| compound | space group | theory | formation energy per atom [eV atom⁻¹] |
|---|---|---|---|
| orthorhombic AgCuPdSn | Pmmm, orthorhombic | SG4 | -0.21 |
| La3Ni2O7 | I4/mmm | r2SCAN | -2.76 |
| orthorhombic InSbTe2 | Imma, orthorhombic | PET-OMAD-S (machine-learned potential) | -0.17 |
| monoclinic SnCuO2 | P21/m, monoclinic | r2SCAN | -0.97 |